Calculated properties

According to rVV10, C₂₀H₁₆Br₂ [#2] (-0.75% biaxial strain in the (001) plane) (remark: doubtful) has an electron effective mass of 1.49 m_e. According to HSE06, AuTaBr₆ [#148] has an electron effective mass of 0.69 m_e. According to PBEsol, Li₃TaSe₄ [#121] has an electron effective mass of 1.21 m_e. According to r2SCAN, Na₂ZnSiSe₄ [#82] (at 6 GPa) (remark: doubtful) has an electron effective mass of 0.24 m_e. At the HSE06 level, Ga2ScAlO6 [C2/m] shows an electron effective mass of 0.37 m_e. At the PBEsol level, LiNbO3-type ZnSnO3 [R3c] (+0.75% biaxial strain in the (11-20) plane) shows an electron effective mass of 0.18 m_e. At the HSE12 level, K₂HgGeSe₄ [#121] shows an electron effective mass of 0.44 m_e. At the r2SCAN level, a nanosheet of PtO₂ shows an electron effective mass of 1.44 m_e. According to HSE06, Hf₂Ni₂AlAs [#122] (-1% uniaxial strain along [001]) (remark: doubtful) has an electron effective mass of 0.48 m_e. According to r2SCAN+rVV10, SnGeSe₂ [#6] (-0.75% uniaxial strain along [010]) has an electron effective mass of 0.34 m_e. According to r2SCAN, Ba₂ScBiO₆ [#225] has an electron effective mass of 0.53 m_e. According to r2SCAN+D4, H3PO4 [Cm] has an electron effective mass of 0.50 m_e. At the AM05 level, BiAsO₄ [#141] shows an electron effective mass of 1.64 m_e. According to r2SCAN, Cd₂Mg₃S₃Se₂ [#44] (+1.6% biaxial strain in the (010) plane) has an electron effective mass of 0.21 m_e. According to r2SCAN, LiTiNO [#59] (remark: doubtful) has an electron effective mass of 0.91 m_e. According to r2SCAN, K₃In₂Br₅ [#139] has an electron effective mass of 0.36 m_e.